First-principles data

Calculations on C₁₁H₁₆O₈ in P2₁, monoclinic with r2SCAN+rVV10 yield a DOS effective mass md* of the conduction band of 9.7 m₀, a conduction band effective density of states Nc at 300 K of 7.6e+20 cm⁻³, an energy difference between the first and second conduction bands of 0.00 eV, a hole effective mass mh* of 6.8 m₀, a m*_DOS,h of 5.1 m₀ and a hole effective density of states (Nv) at 300 K of 2.9e+20 cm⁻³.
Calculations on potassium Kurrol's salt (KPO₃) in P2₁/c, monoclinic with r2SCAN yield a DOS effective mass md* of the conduction band of 0.55 m₀, a conduction band effective density of states Nc at 300 K of 1e+19 cm⁻³, an energy difference between the first and second conduction bands of 0.61 eV, a hole effective mass mh* of 32 m₀, a m*_DOS,h of 18 m₀ and a hole effective density of states (Nv) at 300 K of 1.8e+21 cm⁻³.
Calculations on LaCe₂CuN₄ in Cmcm, orthorhombic with r2SCAN yield a DOS effective mass md* of the conduction band of 9.2 m₀, a conduction band effective density of states Nc at 300 K of 7e+20 cm⁻³, an energy difference between the first and second conduction bands of 0.00 eV, a hole effective mass mh* of 2.5 m₀, a m*_DOS,h of 7.0 m₀ and a hole effective density of states (Nv) at 300 K of 4.6e+20 cm⁻³.
With r2SCAN, we obtain for LiScZrS₄ in Imma, orthorhombic a DOS effective mass md* of the conduction band of 0.54 m₀, a conduction band effective density of states Nc at 300 K of 1e+19 cm⁻³, an energy difference between the first and second conduction bands of 0.08 eV, a hole effective mass mh* of 1.0 m₀, a m*_DOS,h of 2.2 m₀ and a hole effective density of states (Nv) at 300 K of 8.1e+19 cm⁻³.
With r2SCAN, we obtain for Hg9(AsO4)4 in R3c a DOS effective mass md* of the conduction band of 1.8 m₀, a conduction band effective density of states Nc at 300 K of 6.2e+19 cm⁻³, an energy difference between the first and second conduction bands of 0.36 eV, a hole effective mass mh* of 9.6 m₀, a m*_DOS,h of 15 m₀ and a hole effective density of states (Nv) at 300 K of 1.4e+21 cm⁻³.
With r2SCAN, we obtain for Ca₅SiO₄(PO₄)₂ in P2₁2₁2₁, orthorhombic a DOS effective mass md* of the conduction band of 0.58 m₀, a conduction band effective density of states Nc at 300 K of 1.1e+19 cm⁻³, an energy difference between the first and second conduction bands of 0.36 eV, a hole effective mass mh* of 37 m₀, a m*_DOS,h of 18 m₀ and a hole effective density of states (Nv) at 300 K of 1.9e+21 cm⁻³.
Calculations on Sr2La2CoW2O12 in R-3m with r2SCAN+U yield a DOS effective mass md* of the conduction band of 1.0 m₀, a conduction band effective density of states Nc at 300 K of 2.5e+19 cm⁻³, an energy separation to the next conduction band of the same spin of 0.21 eV, a spin splitting between the conduction band edges of 0.18 eV, a hole effective mass mh* of 3.6 m₀ and a m*_DOS,h of 6.3 m₀.
Calculations on V2O3(SeO4)2 in C2/c with r2SCAN yield a DOS effective mass md* of the conduction band of 3.1 m₀, a conduction band effective density of states Nc at 300 K of 1.4e+20 cm⁻³, an energy difference between the first and second conduction bands of 0.00 eV, a hole effective mass mh* of 4.6 m₀, a m*_DOS,h of 7.7 m₀ and a hole effective density of states (Nv) at 300 K of 5.3e+20 cm⁻³.
Calculations on Sr₂GaGeP in P2₁/m, monoclinic with r2SCAN+rVV10 yield a DOS effective mass md* of the conduction band of 1.6 m₀, a conduction band effective density of states Nc at 300 K of 5.1e+19 cm⁻³, an energy difference between the first and second conduction bands of 0.00 eV, a hole effective mass mh* of 0.21 m₀, a m*_DOS,h of 0.40 m₀ and a hole effective density of states (Nv) at 300 K of 6.3e+18 cm⁻³.
Calculations on C₁₆H₁₈O₂ in C2/c, monoclinic with r2SCAN+rVV10 yield a DOS effective mass md* of the conduction band of 3.0 m₀, a conduction band effective density of states Nc at 300 K of 1.3e+20 cm⁻³, an energy difference between the first and second conduction bands of 0.03 eV, a hole effective mass mh* of 12 m₀, a m*_DOS,h of 10 m₀ and a hole effective density of states (Nv) at 300 K of 8.3e+20 cm⁻³.
With r2SCAN+rVV10, we obtain for NaAgZn₂Br₆ in C2/c, monoclinic a DOS effective mass md* of the conduction band of 0.31 m₀, a conduction band effective density of states Nc at 300 K of 4.3e+18 cm⁻³, an energy difference between the first and second conduction bands of 1.23 eV, a hole effective mass mh* of 3.6 m₀, a m*_DOS,h of 4.5 m₀ and a hole effective density of states (Nv) at 300 K of 2.4e+20 cm⁻³.
With r2SCAN+rVV10, we obtain for RbLi₂InCl₆ in R-3, rhombohedral a DOS effective mass md* of the conduction band of 0.89 m₀, a conduction band effective density of states Nc at 300 K of 2.1e+19 cm⁻³, an energy difference between the first and second conduction bands of 2.11 eV, a hole effective mass mh* of 2.4 m₀, a m*_DOS,h of 14 m₀ and a hole effective density of states (Nv) at 300 K of 1.3e+21 cm⁻³.
With r2SCAN, we obtain for YAgSnS3 in Pnma a DOS effective mass md* of the conduction band of 1.2 m₀, a conduction band effective density of states Nc at 300 K of 3.4e+19 cm⁻³, an energy difference between the first and second conduction bands of 0.00 eV, a hole effective mass mh* of 0.46 m₀, a m*_DOS,h of 0.57 m₀ and a hole effective density of states (Nv) at 300 K of 1.1e+19 cm⁻³.
Calculations on Y2Ag2Te3Se in Cm with r2SCAN+rVV10 yield a DOS effective mass md* of the conduction band of 1.0 m₀, a conduction band effective density of states Nc at 300 K of 2.5e+19 cm⁻³, an energy difference between the first and second conduction bands of 0.26 eV, a hole effective mass mh* of 0.42 m₀, a m*_DOS,h of 0.41 m₀ and a hole effective density of states (Nv) at 300 K of 6.5e+18 cm⁻³.
Calculations on RbTlNiBr₄ in P2₁/m, monoclinic with r2SCAN+U+rVV10 yield a DOS effective mass md* of the conduction band of 13 m₀, a conduction band effective density of states Nc at 300 K of 1.2e+21 cm⁻³, an energy separation to the next conduction band of the same spin of 0.00 eV, a hole effective mass mh* of 2.4 m₀, a m*_DOS,h of 3.2 m₀ and a hole effective density of states (Nv) at 300 K of 1.5e+20 cm⁻³.
Calculations on Zr₃N₄ in Fd-3m, cubic with r2SCAN yield a DOS effective mass md* of the conduction band of 0.60 m₀, a conduction band effective density of states Nc at 300 K of 1.2e+19 cm⁻³, an energy difference between the first and second conduction bands of 0.00 eV, a hole effective mass mh* of 0.71 m₀, a m*_DOS,h of 2.7 m₀ and a hole effective density of states (Nv) at 300 K of 1.1e+20 cm⁻³.
With r2SCAN+rVV10, we obtain for InGa₂I₃ in I4/mmm, tetragonal a DOS effective mass md* of the conduction band of 0.76 m₀, a conduction band effective density of states Nc at 300 K of 1.7e+19 cm⁻³, an energy difference between the first and second conduction bands of 0.26 eV, a hole effective mass mh* of 0.26 m₀, a m*_DOS,h of 0.66 m₀ and a hole effective density of states (Nv) at 300 K of 1.4e+19 cm⁻³.
Calculations on Sr₂SiO₄ in Fddd, orthorhombic with r2SCAN yield a DOS effective mass md* of the conduction band of 0.44 m₀, a conduction band effective density of states Nc at 300 K of 7.3e+18 cm⁻³, an energy difference between the first and second conduction bands of 0.97 eV, a hole effective mass mh* of 2.7 m₀, a m*_DOS,h of 4.8 m₀ and a hole effective density of states (Nv) at 300 K of 2.7e+20 cm⁻³.
Calculations on K₂TiP₂ in Ibam, orthorhombic with r2SCAN+rVV10 yield a DOS effective mass md* of the conduction band of 2.0 m₀, a conduction band effective density of states Nc at 300 K of 7e+19 cm⁻³, an energy difference between the first and second conduction bands of 0.10 eV, a hole effective mass mh* of 0.53 m₀, a m*_DOS,h of 2.0 m₀ and a hole effective density of states (Nv) at 300 K of 7e+19 cm⁻³.
With r2SCAN+U+rVV10, we obtain for Cs₃Fe₂Cl₉ in P-3m1, trigonal a DOS effective mass md* of the conduction band of 6.1 m₀, a conduction band effective density of states Nc at 300 K of 3.8e+20 cm⁻³, an energy separation to the next conduction band of the same spin of 0.04 eV, a hole effective mass mh* of 2.8 m₀, a m*_DOS,h of 7.0 m₀ and a hole effective density of states (Nv) at 300 K of 4.6e+20 cm⁻³.
Calculations on Ba2NbMoO6 in Fm-3m with r2SCAN+U yield a DOS effective mass md* of the conduction band of 1.6 m₀, a conduction band effective density of states Nc at 300 K of 5.1e+19 cm⁻³, an energy separation to the next conduction band of the same spin of 0.76 eV, a hole effective mass mh* of 1.6 m₀, a m*_DOS,h of 3.1 m₀ and a hole effective density of states (Nv) at 300 K of 1.4e+20 cm⁻³.
With r2SCAN+rVV10, we obtain for Sr₂GeS₄ in P2₁/m, monoclinic a DOS effective mass md* of the conduction band of 1.1 m₀, a conduction band effective density of states Nc at 300 K of 3e+19 cm⁻³, an energy difference between the first and second conduction bands of 0.16 eV, a hole effective mass mh* of 0.84 m₀, a m*_DOS,h of 1.6 m₀ and a hole effective density of states (Nv) at 300 K of 4.9e+19 cm⁻³.
With r2SCAN+rVV10, we obtain for Rb₂NaIn₃Br₆ in C2/m, monoclinic a DOS effective mass md* of the conduction band of 0.47 m₀, a conduction band effective density of states Nc at 300 K of 8e+18 cm⁻³, an energy difference between the first and second conduction bands of 0.89 eV, a hole effective mass mh* of 3.3 m₀, a m*_DOS,h of 5.4 m₀ and a hole effective density of states (Nv) at 300 K of 3.2e+20 cm⁻³.
With r2SCAN+U, we obtain for LaVF₅ in C2/c, monoclinic a DOS effective mass md* of the conduction band of 44 m₀, a conduction band effective density of states Nc at 300 K of 7.2e+21 cm⁻³, an energy separation to the next conduction band of the same spin of 0.00 eV, a spin splitting between the conduction band edges of 0.00 eV, a hole effective mass mh* of 7.2 m₀ and a m*_DOS,h of 8.9 m₀.
With r2SCAN+rVV10, we obtain for C4H8AgBF4S2 in P-1 a DOS effective mass md* of the conduction band of 3.5 m₀, a conduction band effective density of states Nc at 300 K of 1.7e+20 cm⁻³, an energy difference between the first and second conduction bands of 0.85 eV, a hole effective mass mh* of 3.7 m₀, a m*_DOS,h of 6.4 m₀ and a hole effective density of states (Nv) at 300 K of 4.1e+20 cm⁻³.
Calculations on La₂TiN₃H in Immm, orthorhombic with r2SCAN yield a DOS effective mass md* of the conduction band of 1.1 m₀, a conduction band effective density of states Nc at 300 K of 3e+19 cm⁻³, an energy difference between the first and second conduction bands of 1.23 eV, a hole effective mass mh* of 0.65 m₀, a m*_DOS,h of 1.0 m₀ and a hole effective density of states (Nv) at 300 K of 2.6e+19 cm⁻³.
With r2SCAN+rVV10, we obtain for BaAgSb in I4₁md, tetragonal a DOS effective mass md* of the conduction band of 0.15 m₀, a conduction band effective density of states Nc at 300 K of 1.4e+18 cm⁻³, an energy difference between the first and second conduction bands of 0.86 eV, a hole effective mass mh* of 0.56 m₀, a m*_DOS,h of 1.7 m₀ and a hole effective density of states (Nv) at 300 K of 5.4e+19 cm⁻³.
Calculations on BaV2F8 in C2/m with r2SCAN+U yield a DOS effective mass md* of the conduction band of 20 m₀, a conduction band effective density of states Nc at 300 K of 2.3e+21 cm⁻³, an energy separation to the next conduction band of the same spin of 0.01 eV, a m*_DOS,h of 33 m₀, a hole effective density of states (Nv) at 300 K of 4.8e+21 cm⁻³ and an energy offset ΔE to the next same-spin valence band of 0.08 eV.
With r2SCAN, we obtain for Cu2FeSiS4 in Pmn21 a DOS effective mass md* of the conduction band of 19 m₀, a conduction band effective density of states Nc at 300 K of 2.1e+21 cm⁻³, an energy separation to the next conduction band of the same spin of 0.00 eV, a hole effective mass mh* of 7.1 m₀, a m*_DOS,h of 10 m₀ and a hole effective density of states (Nv) at 300 K of 8.3e+20 cm⁻³.
Calculations on Gd2(C2O4)(HPO3)2·4H2O in P-1 with r2SCAN yield a DOS effective mass md* of the conduction band of 13 m₀, a conduction band effective density of states Nc at 300 K of 1.2e+21 cm⁻³, an energy separation to the next conduction band of the same spin of 0.58 eV, a hole effective mass mh* of 15 m₀, a m*_DOS,h of 16 m₀ and a hole effective density of states (Nv) at 300 K of 1.5e+21 cm⁻³.
With r2SCAN+rVV10, we obtain for K₃La₂AcTe₆ in C2/m, monoclinic a DOS effective mass md* of the conduction band of 1.3 m₀, a conduction band effective density of states Nc at 300 K of 3.9e+19 cm⁻³, an energy difference between the first and second conduction bands of 0.22 eV, a hole effective mass mh* of 0.88 m₀, a m*_DOS,h of 1.5 m₀ and a hole effective density of states (Nv) at 300 K of 4.5e+19 cm⁻³.
Calculations on LuH₂Br in R-3m, rhombohedral with r2SCAN+rVV10 yield a DOS effective mass md* of the conduction band of 2.7 m₀, a conduction band effective density of states Nc at 300 K of 1.1e+20 cm⁻³, an energy difference between the first and second conduction bands of 0.51 eV, a hole effective mass mh* of 0.26 m₀, a m*_DOS,h of 0.56 m₀ and a hole effective density of states (Nv) at 300 K of 1e+19 cm⁻³.